Simulation summary

| compound | space group | system | theory | remark | ⁸⁹Y isotropic hyperfine coupling constant [MHz] | Y-89 axial HFCC b (A∥ = a_iso + 2b) [MHz] |
|---|---|---|---|---|---|---|
| cubic Y2O3 | Ia-3 | N on O's site, charge +3, spin 1, about C1 symmetry, nucleus: Y with 5 O at 2.15 to 2.38 Å and 1 N at 2.45 Å, 2.45 Å from the atom with the most spin | PBEsol on HSE06 geometries | this charge is never the stable one; the isotropic part lacks core polarization | 2.57 | -2.44 |